| formula | space group | case | method | remark | result |
|---|---|---|---|---|---|
| GeMn₂ | P6₃/mmc | neutral Ge vacancy defect (VGe), germanium-rich environment | r2SCAN meta-GGA | ends as Mn on Ge's site beside a vacancy of Mn | formation energy without structural relaxation 1.96 eV; ΔM_net 0.6 μB |
| high-temperature clinoenstatite (magnesium metasilicate) | C2/c | Mg vacancy defect (VMg), 4e (0, 0.74, 0.25) | HSE06 hybrid DFT | - | (-/2-) CTL above the VBM 1.78 eV; (-/2-) CTL below the CBM 4.81 eV |
| 4H-carborundum | - | substitutional As on the Si site neighboring a Si vacancy defect (AsSi–VSi) | HSE06 hybrid DFT | As_Si–v_Si(+1) can rearrange into a lower defect; As_Si–v_Si can rearrange into a lower defect; v_Si can rearrange into a lower defect | pair binding energy (As_Si⁺ + Vac_Si⁰ ⇌ (As_Si–Vac_Si)⁺, energy cost of separating the pair) 0.01 eV |
| Zn4B6O12Se | I-43m | (110) surface, ending in half a plane of B over 2 O, from the bulk band edges | r2SCAN meta-GGA | - | IP 7.80 eV |
| SrSi7P10 | P1 | La on Sr's site, in the growth that favours it most | r²SCAN with HSE06 band edges | - | formation energy (charge +1, Fermi level at VBM) -0.45 eV; formation energy (charge 0, Fermi level at VBM) 0.88 eV |
| Ga4TiO8 | C2/m | Si on Ga's site, site 4i at 0.46 0 0.29 | r²SCAN with HSE06 band edges | further charges may be stable | emission linewidth at 300 K for hole capture by the 0 charge state 0.65 eV |
| AuCuSe₄ | P2₁/m | substitutional F on the Se site (FSe), site 2e, (x, y, z) = (0.65, 0.25, 0.07), μ limit with the lowest defect E_form | r²SCAN with HSE06 band edges | - | ΔHf (EF = E_VBM + Eg/2) 1.42 eV |
| aluminium nitride | - | substitutional Ti on the Al site neighboring interstitial H (Ti_Al–Hᵢ) | HSE06 hybrid DFT | - | net spin magnetic moment ms at defect charge +2 0 μB; net spin magnetic moment ms at defect charge 0 0 μB; net spin magnetic moment ms at defect charge -1 1 μB; net spin magnetic moment ms at defect charge -2 2 μB |